Computed values

Hf2ZrP (Cmcm) / r2SCAN / γ (most stable face and termination): 1.86 J/m² / work function of the most stable termination of the lowest-energy surface: 4.05 eV
antiperovskite Sc3InN (Pm-3m), interstitial O / r2SCAN / binding energy for single-O insertion: 3.84 eV / volume occupied by a single inserted O atom: 5.1 Å3 / change in total cell magnetisation on addition of one oxygen atom: 0.00 μ_B
PrPd2As2(116) (I4/mmm) / r2SCAN / vacuum work function: 3.78 eV
Nb2BS MAX phase(0001) / RPBE / RPBE-calculated hydrogen adsorption energy ΔE_H*: -0.75 eV
Ni2AlO4 (Fd-3m) / r2SCAN (remark: the magnetic order is undecided) / magnetic moment per atom: 0.43 Bohr magnetons per atom
MgNiIn(001) (Fddd), spin-restricted / PBEsol / vacuum work function: 3.60 eV
Sc3HfN4 (Cmmm), Cl_i defect / r2SCAN (remark: with the framework broken) / binding energy for single-Cl insertion: -6.10 eV
TiV3 (P4/nmm), (110) surface / the study of adsorption in HSE06+D4 (starting from r²SCAN's structures) / hydrogen adsorption energy E_ads at the HSE06-D4 level: -1.08 eV
CuCd2GaTe4 (I-42m) / r²SCAN+rVV10 / calculated density: 5.90 g cm⁻³ / energy relative to competing phases: 24 meV/atom / energy of cohesion: 2.87 eV atom⁻¹
Zr4SiC2 (P63/mmc) / r2SCAN / E_form: -0.77 eV atom⁻¹
Nb5Si2As (I4/mcm), (112) surface / r²SCAN+rVV10 / surface energy σ: 2.37 J/m²
LaRuIn2 (Cmcm) / r2SCAN / magnetic moment per atom: 0.00 Bohr magnetons per atom
Ba3(BO3)As (P63/mmc) / r2SCAN / high-frequency dielectric constant ε_∞ (r2SCAN): 4.83
LaPdSb2 (P4/nmm), (101) surface / r2SCAN / surface energy σ: 0.73 J/m²
Ti3SnO8 (P2) / HSE06 / min[E_CB2(k) − E_CB1(k)] for k near the CBM (HSE06, up to 5 eV): 0.39 eV
Ni5O8(0001) (R-3m) / r2SCAN / surface energy σ: 0.96 J/m²
Zr5C3N2 (R-3m), interstitial C / r2SCAN / binding energy for single-C insertion: -3.78 eV / volume occupied by a single inserted C atom: 11.2 Å3 / change in total cell magnetisation on addition of one carbon atom: 0.00 μ_B
trizinc diantimonide (Zn3Sb2) (P42/nmc), (101) surface plane / r²SCAN+rVV10 / ionisation energy: 4.56 eV
KLa20Ag3S32 (I-4) / r²SCANh / calculated E_g (with SOC): 2.55 eV / calculated density: 5.16 g cm⁻³ / energy relative to competing phases: 20 meV/atom
CdIn4As4S (R3m), start: HSE06 / G₀W₀@HSE06 / minimum direct G0W0 band gap (HSE06 starting point): 0.59 eV / E_g^dir − E_g (HSE06+G0W0): 0.00 eV
Ca3Cu2Ge3O12 (Ia-3d) / r²SCAN+rVV10 / E_form: -2.11 eV atom⁻¹
Hf3ZnC2 (P63/mmc) / r²SCAN+rVV10 / bulk elastic modulus: 158 GPa
Ca2Pt7AlP3(116) (I-4m2) / r2SCAN / surface energy σ: 1.09 J/m²
CaCu3Sn4O12 (Im-3) / r²SCAN+U / calculated density: 6.62 g cm⁻³ / energy relative to competing phases: 21 meV/atom